Simulation summary

formula; functional; remark; E_form [eV]
N (CN = 4) neighboring Sn and Nb (HfO2 host, Δμ(O) = −3 eV); VASP (PBEsol, Makov-Payne); Fermi level 2 eV below the conduction edge; -0.234